PBEsol on HSE06 geometries predicts that the Au(Si)-N(Si) associate in Si-I (charge -1, spin 1/2, about Cs symmetry, nucleus: Si with 4 Si at 2.31 to 2.36 Å, 3.83 Å from the atom with the most spin, mean of 2 alike) (remark: the isotropic part lacks core polarization) has a Fermi-contact hyperfine coupling a for silicon-29 of -19.4 MHz and an anisotropic HF interaction constant b for ²⁹Si (defined by A∥ = a + 2b) of -2.42 MHz.